Calculated properties

crystal	system	method	remark	O 1s binding energy (referenced to the vacuum level of the adsorbate-free surface, calibrated to one measured line) [eV]	O 1s relative binding energy (substrate line set to zero) [eV]	initial-state O 1s chemical shift referenced to the substrate signal [eV]	final-state component of the O 1s CLS (referenced to the substrate line) [eV]
hydroxylated (001) surface of monoclinic HfO₂ with 7.6 bridging OH groups per nm²	surface O atom (bonded to H and 2 Hf, and to Hf of the adsorbate; level with the adsorbate-free surface's top heavy atom) beside intact adsorbed Hf(NMe2)4, surface coverage 0.95 nm⁻²	r2SCAN ΔSCF on r2SCAN+rVV10 geometries	its lab check passed, but had no case like this; at best metastable, as a reacted form is lower	536.85	1.55	0.74	0.81